When the dissociation of adsorbed SiH<sub>2</sub>CH<sub>3</sub> into adsorbed SiHCH<sub>3</sub> and H on the Ni/Si-terminated NiSi(111) surface is calculated with optB88-vdW//rev-vdW-DF2 (remark: not checked against measurements), the reaction energy for separately adsorbed reactants and products is -0.41 eV.
We ran optB88-vdW//rev-vdW-DF2 on the step in which adsorbed CH3CH2C(O)CHCCHC and adsorbed O react to give adsorbed CH3CHC(O)CHCCHC and adsorbed OH on Ru(0001) (remark: not checked against measurements) and found that its reaction energy for separately adsorbed reactants and products is 0.54 eV.
When the reaction O-H* + MoO2Cl2 → O-MoO2Cl* + HCl at a full inhibitor layer of aniline (bound by aniline + OH* → C6H6N* + H2O; 2.7 per nm²), less one molecule per cell, on a-MoO<sub>3</sub> with 4.1 OH/nm² (Mo native oxide model) (supercell area of 1.46 nm²) is calculated with rev-vdW-DF2//r²SCAN+rVV10 (remark: not checked against measurements; one patch of a glass that a learned potential made), the reaction energy including product desorption, relative to the separated reactants is -0.15 eV.
When the reaction SiHF2* → SiHF* + F* on Mo/Si-terminated tetragonal MoSi2(110) is calculated with optB88-vdW//rev-vdW-DF2 (remark: not checked against measurements), the reaction energy for separately adsorbed reactants and products is 0.35 eV.
We ran RPBE//rev-vdW-DF2 on loss of one Br atom from adsorbed SiBrCl<sub>3</sub> to the surface, forming SiCl<sub>3</sub>* and Br*, on Si-terminated NbSi<sub>2</sub>(10-12) (remark: not checked against measurements) and found that its reaction energy for separately adsorbed reactants and products is -0.74 eV.
When the reaction Al-O + H2S → Al-SH + H-O of one molecule with one Al-O bond in vitreous Al<sub>2</sub>O<sub>3</sub> (one 1.88 Å bond screened for low saddle-point and product energies, nearest neighbours 5 O for the attacked Al and 3 Al for the leaving O, whose remaining bonds lie 94° and 131° from this one) is calculated with r²SCAN on r²SCAN+rVV10 geometries (remark: the same calculation in r2SCAN+rVV10 missed its lab check on reaction energies; a learned potential made the glass; other bonds change too; the search is unsure in glasses with a metal; the attacked bond doesn't fully break), the energy of reaction from the separated gas molecule and glass, negative when energetically favored is 0.51 eV.
When the reaction O-H* + MoO2Cl2 → O-MoO2Cl* + HCl at a full inhibitor layer of butanethiol (bound by BuSH + OH* → C4H9S* + H2O; 2.7 per nm²) on amorphous TiO<sub>2</sub> with 4.1 OH/nm² (supercell area of 1.46 nm²) is calculated with HSE06-D3(BJ)//r²SCAN+rVV10 (remark: not checked against measurements; one patch of a glass that a learned potential made; other bonds change too; the separated products may be too high), the reaction energy including product desorption, relative to the separated reactants is -0.55 eV.
When the surface reaction Co(PF<sub>3</sub>)<sub>4</sub>_ads → Co(PF<sub>3</sub>)<sub>3</sub>_ads + PF<sub>3</sub>_ads on CoSi<sub>2</sub>(111), Si termination is calculated with rev-vdW-DF2 (remark: this method puts whole depositions too far uphill; the surface itself rearranges), the reaction energy for separately adsorbed reactants and products is -1.87 eV.
We ran r²SCAN+rVV10//rev-vdW-DF2 on H abstraction from adsorbed BH<sub>2</sub>OC(CH<sub>3</sub>)(CHC(CH<sub>3</sub>)(O)), giving BHOC(CH<sub>3</sub>)(CHC(CH<sub>3</sub>)(O))* + H*, on Co(0001) (remark: not checked against measurements) and found that its reaction energy for separately adsorbed reactants and products is -0.15 eV.
When the step in which adsorbed N<sub>2</sub>H<sub>4</sub> and adsorbed Br react to give adsorbed NH<sub>2</sub>NH and adsorbed HBr on W(110) is calculated with optB88-vdW//rev-vdW-DF2 (remark: not checked against measurements), the reaction energy for separately adsorbed reactants and products is 1.14 eV.
We ran rev-vdW-DF2//r²SCAN+rVV10 on the reaction O-H* + HfCp(NMe2)3 → O-Hf(C5H5)(NMe2)2* + HNMe2 (HfCp(NMe2)3 = (cyclopentadienyl)tris(dimethylamido)hafnium) at a full inhibitor layer of trichloro(propyl)silane (bound by Si(nPr)Cl3 + H* → SiC3H7Cl2* + HCl; 2.5 per nm²) on amorphous HfO<sub>2</sub> with 6.7 OH/nm² (supercell area of 1.19 nm²) (remark: not checked against measurements; a spectator ligand has slipped on or left its metal; one patch of a glass that a learned potential made) and found that its reaction energy from the separated reactants to the adsorbed products is 1.45 eV.
We ran optB88-vdW//rev-vdW-DF2 on the reaction NiCp(NO)* → Ni(Cp)* + NO* on Ni-terminated δ-Ni2Si(100) (axes b < a < c) (remark: this method puts whole depositions too far uphill) and found that its reaction energy for separately adsorbed reactants and products is 0.02 eV.
We ran optB88-vdW//rev-vdW-DF2 on the reaction of adsorbed cyclo[C(CH<sub>2</sub>CH<sub>3</sub>)(O)CHCCHCH] with adsorbed O to adsorbed cyclo[C(CH<sub>2</sub>CH<sub>3</sub>)(O)CCCHCH] and OH on Rh(211) (remark: not checked against measurements) and found that its reaction energy for separately adsorbed reactants and products is -0.28 eV.
When B2_ad → 2 B_ad on Mo(321) is calculated with rev-vdW-DF2 (remark: not checked against measurements), the reaction energy for separately adsorbed reactants and products is 0.17 eV.
When the reaction Cl* + GeH4 → H* + GeH3Cl on 2×1-reconstructed Si(100) with both atoms of each dimer terminated by one Cl apiece (supercell area of 1.18 nm²) is calculated with optB88-vdW//r²SCAN+rVV10 (remark: not checked against measurements), the reaction energy from the separated reactants to the adsorbed products is 0.20 eV and the reaction energy including product desorption, relative to the separated reactants is 0.26 eV.
When the reaction Hf(NH2)Cl* → HfCl* + NH2* on Hf/N-terminated HfN(100) is calculated with RPBE//rev-vdW-DF2 (remark: this method puts whole depositions too far uphill; the program warned about an electronic state), the reaction energy for separately adsorbed reactants and products is 1.41 eV.
We ran rev-vdW-DF2 on the conversion of surface-bound Me-amd and HCOOH into surface-bound HMe-amd and HCOO on iridium (111) (HMe-amd: N,N'-dimethylacetamidine, Me-amd: N,N'-dimethylacetamidinate) (remark: not checked against measurements) and found that its reaction energy for separately adsorbed reactants and products is -0.48 eV.
When the reaction Rh(CH3CH(CH2)CH3)Cl2* → Rh(CH3C(CH2)CH3)Cl2* + H* on Al/Rh-terminated RhAl(110) is calculated with optB88-vdW//rev-vdW-DF2 (remark: this method puts whole depositions too far uphill), the reaction energy for separately adsorbed reactants and products is -0.30 eV.
We ran RPBE//r²SCAN+rVV10 on the reaction Hf(NMe2)3* → Hf(NMe2)2* + NMe2* (further dissociation; following Hf(NMe2)4 → Hf(NMe2)3* + NMe2*; the grafted Hf is bonded to two O of the surface) on bare amorphous InGaZnO4 (surface supercell of 1.16 nm²) (remark: not checked against measurements; one patch of a glass that a learned potential made; the initial surface has a lower form) and found that its reaction energy to the product, at the best site found is -0.91 eV.
When the reaction Zr(NMe2)4 → C8H23N4Zr* + H* (by C-H scission, on the surface's metal atoms; Zr(NMe2)4 = tetrakis(dimethylamido)zirconium) on bare (100) face of TiN (supercell area of 1.16 nm²) is calculated with rev-vdW-DF2//r²SCAN+rVV10 (remark: not checked against measurements), the reaction energy from the separated reactants to the adsorbed products is -2.49 eV.
When the reaction OH* + MeSH → SMe* + H2O (MeSH = methanethiol) on amorphous SiO2 with 4.1 OH per nm² (1.45 nm² cell) is calculated with HSE06-D3(BJ)//r²SCAN+rVV10 (remark: not checked against measurements; one patch of a glass that a learned potential made; the reference surface relaxed to a lower form; the slab has a lower form), the reaction energy from the separated reactants to the adsorbed products is 0.27 eV, the reaction energy including product desorption, relative to the separated reactants is 0.65 eV and the energy cost of desorbing the volatile by-product is 0.38 eV.
When the reaction H<sub>2</sub>O* + Cl* → HCl* + OH* on Al-terminated Al<sub>3</sub>Ti(110) is calculated with optB88-vdW//rev-vdW-DF2 (remark: not checked against measurements), the reaction energy for separately adsorbed reactants and products is 0.37 eV.
We ran r²SCAN+rVV10//rev-vdW-DF2 on the dissociation step *Al(C<sub>2</sub>H<sub>5</sub>)<sub>3</sub> → *Al(C<sub>2</sub>H<sub>5</sub>)<sub>2</sub> + *C<sub>2</sub>H<sub>5</sub> on the (110) facet of CoAl terminated by both Al and Co (remark: this method puts whole depositions too far uphill; the slab's lower magnetic state isn't used) and found that its reaction energy for separately adsorbed reactants and products is -0.84 eV.
We ran rev-vdW-DF2 on the dissociation of adsorbed SiCl<sub>3</sub>I into adsorbed SiCl<sub>2</sub>I and Cl on the Co/Si-terminated CoSi(100) surface (remark: not checked against measurements) and found that its reaction energy for separately adsorbed reactants and products is -1.41 eV.